Simulation summary

formula & symmetry & system & functional & result & measured \\
\hline
MgNSe₃ & R-3, rhombohedral & point defect O_N, 25% O & PBE+D3(BJ) & density of states within about 0.4 eV of the Fermi energy 0.209 states/eV per atom & - \\
3C-silicon carbide & - & (110) surface plane, 6.2 Å film, hydrogen-capped & PBE0@PBE & computed E_g 4.08 eV & bulk SiC (3C, F-43m): band gap = 2.2 eV (298 K) \\